{"formula": "amorphous SiO2 surface with OH at an areal density of 4.1 nm⁻²", "case": "surface O atom (bonded to Si, and to Zr of the adsorbate; 0.5 Å below the adsorbate-free surface's top heavy atom; one of 3 alike) beside the adsorbed product of the step O-H* + (O)2ZrCl2* → (O)3ZrCl* + HCl (earlier: ZrCl4 binds at O-H and loses Cl as HCl, then the grafted group loses Cl as HCl to another O-H), coverage 0.69 per nm²", "xc": "r²SCAN on r²SCAN+rVV10 geometries", "remark": "one small patch, and a learned potential made the glass; the surface is metastable, as it has a lower form; the product may have lower forms", "Bader charge on O in the ground state [e]": -1.46, "q_Bader(O) with the core hole (hole charge included) [e]": -0.83}